Within optPBE-vdW, ordered Ge3.5Si2.5C (R3m) is found to have a mean atomic volume of 19.4 Å³ per atom.
Sr2PdCuAs2 (P-6m2) was studied in DFT-r2SCAN, where its mean atomic volume equals 23.1 Å³ per atom.
Sb4O4TeS (Cmmm) was studied in DFT-r2SCAN, where its mean atomic volume equals 17.5 Å³ per atom.
Within DFT-r2SCAN, HfIn2Ga (I-4m2) is found to have a mean atomic volume of 20.4 Å³ per atom.